{"formula": "Si impurity at the Sigma 11 (332) symmetric tilt boundary about [11̄0] in fcc Al", "case": "substituting for Al 1.3 Å from the boundary plane, one solute atom per 1.12 nm²", "xc": "r²SCAN", "remark": "this method missed its lab check", "solute binding energy relative to a substitutional site in bulk Al, negative if bound [eV]": -0.24}
{"formula": "beta-gallia", "case": "substitutional Fe impurity at the Ga site next to a substitutional Be impurity at the Ga site, charge -1, spin 5/2, on the Ga site with 4 O at a mean 1.84 Å and the Ga site with 6 O at a mean 2.00 Å, about C1 symmetry, nucleus: Be with 4 O at 1.65 to 1.81 Å, part of the defect, 3.17 Å from the atom with the most spin", "xc": "DD-PBE0 on HSE06 geometries", "⁹Be isotropic hyperfine interaction constant a [MHz]": -0.28, "axial component b of the beryllium-9 hyperfine tensor (A∥ = A_iso + 2b) [MHz]": -0.37, "C_Q(⁹Be) [MHz]": 0.36, "net spin within the atom's Voronoi cell [electrons]": 0.007}
{"formula": "the reaction Ru(acac)3* → Ru(acac)2* + acac* on Al-terminated RuAl(100) precovered with 1.9 CH3CH(CH2)CH3 per nm²", "case": "1.61 nm² cell, acac: acetylacetonate", "xc": "rev-vdW-DF2", "remark": "this method missed its lab check on clean surfaces' barriers; a lower path may have been missed; no saddle, and the path may rise further", "energy of the highest point on the proposed path relative to the adsorbed reactant [eV]": 0.88}
{"formula": "amorphous ternary oxide containing indium and gallium in a mole ratio of 1 to 5", "case": "O atom (bonded to 3 Ga; 3.23 Å from the defect) at an O vacancy (charge +2; the missing O was bonded to 1 In and 2 Ga; nearest metals Ga at 2.2 Å, In at 2.3 Å, Ga at 2.7 Å, Ga at 2.9 Å and Ga at 3.3 Å)", "xc": "r²SCAN", "remark": "not checked against measurements; a learned potential made the glass; without the cell's charged background, about 0.2 eV higher per unit of positive charge; with the core hole its sign may differ", "O 1s BE shift (initial state only) vs. mean O BE of the defect-free film [eV]": 0.44, "defect-induced initial-state shift in the O 1s binding energy of the same atom [eV]": 0.47}